1. rhombohedral lithium neodymium telluride Li₄NdTe₃ (space group R-3m): r2SCAN atomic volume 25.3 Å^3/atom
2. hexagonal intermetallic NiBe₃ (space group P6₃/mmc), no spin: r2SCAN formation energy from the elements -0.28 eV atom⁻¹
3. tetragonal ThReO₄(PO₄) (space group I-4m2): HSE06 computed direct band gap 3.76 eV
4. monoclinic intermetallic Mg₃Cd₃Bi₄ (space group Pm): r2SCAN net magnetic moment μ 0.00 μB/atom
5. NaCr2O3 (space group P-3m1): r2SCAN maximum magnetic moment on an individual atom 2.71 Bohr magnetons, net magnetization 0.00 T, min(E_non-FM) − E_FM -84 meV per magnetic atom
6. LiVF3 (space group R3c): r2SCAN atomic volume 10.8 Å^3/atom
7. triclinic Al₃O₄F (space group P-1): HSE06 computed direct band gap 8.26 eV
8. orthorhombic Cs₂V₂HF₅ (space group Amm2): r²SCAN+U maximum magnetic moment on an individual atom 1.98 Bohr magnetons, net magnetization 0.00 T, min(E_non-FM) − E_FM -156 meV per magnetic atom